We ran r2SCAN + Boltzmann transport with a constant mean free path on CuHf₅Sb₃ in P6₃/mcm (after r2SCAN structural relaxation) (remark: this method missed its lab check; so anisotropic that a polycrystal's value can lie far from the mean) and found that its ordinary weak-field Hall coefficient at 295 K (negative if electron-like) (field along a) is 3.95 ×10⁻¹⁰ m³/C, its ordinary weak-field Hall coefficient at 295 K (negative if electron-like) (field along c) is -22.2 ×10⁻¹⁰ m³/C and its ordinary weak-field Hall coefficient at 295 K (negative if electron-like) (averaged over directions) is -4.77 ×10⁻¹⁰ m³/C.
When (cyclopentadienyl)tris(dimethylamido)hafnium adsorbed on a full inhibitor layer of benzenethiol (bound by PhSH + OH* → C6H5S* + H2O; 4.2 per nm²) on amorphous HfO₂ film surface with an areal OH density of 6.7/nm² (surface cell area 1.19 nm²) is calculated with transition-state theory on HSE06-D3(BJ)//r2SCAN+rVV10 (remark: not checked against measurements; one patch of a glass that a learned potential made; with estimated vibrations), the Arrhenius activation energy of molecular desorption (250 °C) is 0.77 eV, the log10 of the rate constant of molecular desorption in s⁻¹ (150 °C) is 9.9, the log10 of the rate constant of molecular desorption in s⁻¹ (250 °C) is 11.7 and the log10 of the rate constant of molecular desorption in s⁻¹ (350 °C) is 12.8.
When c-CeO₂(110) (fluorite, Fm-3m, free-standing slab, 9 cation layers) (adsorbate-free) is calculated with r2SCAN+rVV10 (remark: not checked against measurements; the k-mesh can miss a band edge), the electron affinity (from the bulk band edge, mean of both faces) is 3.32 eV.
When an In atom (neighbours O at 2.19, 2.24, 2.24, 2.33 and 2.64 Å; H at 2.37 Å; nearest metal Ga at 2.86 Å; 2.2 Å from the defect) with the most spin in its sphere at an O vacancy holding one H (charge 0; as H on metal; the missing O was bonded to 2 In, 1 Ga and 1 Zn; nearest metals Zn at 1.9 Å, Ga at 2.0 Å, In at 2.1 Å, In at 2.2 Å and Ga at 3.7 Å) in amorphous 3:1:2 indium-gallium-zinc oxide is calculated with LAK on r2SCAN geometries (remark: not checked against measurements; a learned potential made the glass; it may ionize in a larger cell; the isotropic part lacks core polarization; this form is never the stable one in HSE06), the isotropic ¹¹⁵In hyperfine coupling is 6510 MHz, the principal ¹¹⁵In hyperfine value (smallest in size) is 6433 MHz, the principal ¹¹⁵In hyperfine value (middle in size) is 6434 MHz and the principal ¹¹⁵In hyperfine value (largest in size) is 6664 MHz.
We ran binary-encounter-Bethe (BEB) theory on Hartree-Fock orbitals with an ωB97M-V threshold on gaseous NbH (name: niobium monohydride) (remark: not checked against measurements; Hartree-Fock's electronic state may differ from DFT's) and found that its total electron-impact ionization cross section at 8 eV is 0.272 Å², its total electron-impact ionization cross section at 10 eV is 0.890 Å², its total electron-impact ionization cross section at 12 eV is 1.96 Å², its total electron-impact ionization cross section at 15 eV is 3.37 Å², its total electron-impact ionization cross section at 20 eV is 4.95 Å² and its total electron-impact ionization cross section at 30 eV is 6.41 Å².
We ran r2SCAN meta-GGA on Sn at the coincidence boundary between Cu (111) and 3C-SiC (-1-1-1) terminated by C (one solute atom per 0.72 nm², with SiC strained -1.4% and -1.4% to fit a 13:9 surface-cell match at 13.9° rotation) (remark: not checked against measurements; an idealized interface, with no sites tried inside the SiC) and found that its segregation energy from a substitutional site in bulk Cu (negative if bound) (most stable site) is -0.30 eV.
When Zn on Si's site in zinc-blende GeSi in F-43m (ordered model, charge -2, no free-carrier scattering, 1e20 defects/cm³, 300 K, relaxation-time approximation) is calculated with PBEsol (partly with r2SCAN force constants) + T-matrix and Boltzmann transport (remark: the same calculation in r2SCAN missed its lab check on dopants that give free carriers; the real, disordered material conducts heat much less well), the phonon frequency (below which 50% of the heat is carried) is 1.3 THz and the phonon mean free path (below which 50% of the heat is carried) is 930 nm.
When an In atom (neighbours O at 2.10, 2.19, 2.21 and 2.24 Å; nearest metal Zn at 3.06 Å; 2.08 Å from the defect) with the most spin in its sphere at an O vacancy (charge +1; the missing O was bonded to 2 In and 1 Ga; nearest metals In at 2.1 Å, Ga at 2.5 Å, In at 2.6 Å, Zn at 3.1 Å and In at 4.0 Å) in amorphous 1:1:2 indium-gallium-zinc oxide is calculated with HSE06 on r2SCAN geometries (remark: not checked against measurements; a learned potential made the glass; this method's Ga and In couplings were 30 to 70% too small in two measured radicals; the isotropic part lacks core polarization; this form is never the stable one in HSE06), the isotropic ¹¹⁵In hyperfine coupling is 5225 MHz, the principal ¹¹⁵In hyperfine value (smallest in size) is 5139 MHz, the principal ¹¹⁵In hyperfine value (middle in size) is 5151 MHz and the principal ¹¹⁵In hyperfine value (largest in size) is 5383 MHz.
When Bᵢ in AlRh in Pm-3m (in 1 bar B₂H₆ + 1 bar H₂, provided no compound precipitates) is calculated with r2SCAN meta-GGA (remark: not checked against measurements), the log10 of the solubility in B atoms per host atom (100 °C) is -48.4, the log10 of the solubility in B atoms per host atom (400 °C) is -24.5 and the log10 of the solubility in B atoms per host atom (800 °C) is -13.3.
When gaseous cyclo[C(CCH2)CHCHCHCH] (at 10 Pa with 100 Pa N₂ as the bath gas) is calculated with unimolecular rate theory on ωB97M(2)//PBE0-D3(BJ) (remark: the same calculation in ωB97M-V missed its lab check on main-group rates; faster routes may be missing), the log10 of an upper bound on the total one-step unimolecular decomposition rate in s⁻¹ (100 °C) is -30.9, the log10 of an upper bound on the total one-step unimolecular decomposition rate in s⁻¹ (200 °C) is -20.8, the log10 of an upper bound on the total one-step unimolecular decomposition rate in s⁻¹ (300 °C) is -14.1, the log10 of an upper bound on the total one-step unimolecular decomposition rate in s⁻¹ (400 °C) is -9.5 and the temperature at which an upper bound on the total one-step unimolecular decomposition rate reaches 0.01 s⁻¹ is 660 °C.
We ran HSE06 hybrid DFT on N_Al in wurtzite AlN (μ_tot(q = 0) = 0 μB, μ_tot(q = -1) = 1 μB, q = -1 in a metastable atomic configuration) (remark: a lower electronic state was found; such energies were too low in their lab check) and found that its vertical emission energy if radiative (electron capture at charge 0) is 0.13 eV, its vertical photoionization energy (electron release from charge -1) is 3.89 eV, its vertical emission energy if radiative (hole capture at charge -1) is 1.70 eV and its vertical photoionization energy (hole release from charge 0) is 5.47 eV.
When the gas-phase dissociative ionization e⁻ + HfI(NMe2) → HfI + NMe2⁺ + 2 e⁻ is calculated with PBE0-D3(BJ)//ωB97X-D3(BJ) (remark: not checked against measurements; a ground state's spin is unsure; the ion is taken intact, though it has a lower isomer), the thermochemical threshold energy at 0 K is 12.82 eV.
We ran r2SCAN+rVV10 on one V atom on free-standing graphene with a trivacancy (where it lands, in a periodic sheet of 69 atoms) and found that its work function (on the atom's side) is 4.36 eV.
We ran r2SCAN ΔSCF on r2SCAN+rVV10 geometries on a C atom (in C10H14IrO4; bonded to H and 2 C; one of 2 alike) of the adsorbed product of the step Si-H* + Ir(acac)3 → Si-Ir(acac)2* + Hacac on Si(100)-(2×1), with one H on each dimer atom (coverage 0.85 per nm²) (remark: its lab check passed, but had no case like this; the product may have lower forms) and found that its core-level C 1s binding energy (from the vacuum level of the adsorbate-free surface, calibrated to one measured line) is 289.09 eV.
We ran rev-vdW-DF2 on V lattice-matched in-plane to an Rh(100) substrate (remark: the same calculation in r2SCAN+rVV10 missed its lab check on wetting) and found that its energy per atom to add monolayer 1 from the unstrained bulk metal (negative if it wets) is -0.10 eV, its change in surface energy from the first monolayer, against the bulk metal is -0.22 J/m² and its energy per atom to bury the first monolayer under the substrate's top layer is -1.15 eV.
When the reaction O-H* + MoCl5 → O-MoCl4* + HCl at a full inhibitor layer of ethanol (bound by EtOH + OH* → C2H5O* + H2O; 5.4 per nm²), less one molecule per cell, on amorphous Al₂O₃ film surface with an areal OH density of 7.2/nm² (in-plane cell area 1.11 nm², pressure of the gas 10 Pa) is calculated with transition-state theory on optB88-vdW//r2SCAN+rVV10 (remark: not checked against measurements; from a constrained structure, not a true saddle; one patch of a glass that a learned potential made; the slab has a lower form; with estimated vibrations), the log10 of the net rate per site in s⁻¹, ignoring competing reactions (250 °C) is -10.1, the log10 of the net rate per site in s⁻¹, ignoring competing reactions (400 °C) is -8.4 and the log10 of the net rate per site in s⁻¹, ignoring competing reactions (550 °C) is -7.3.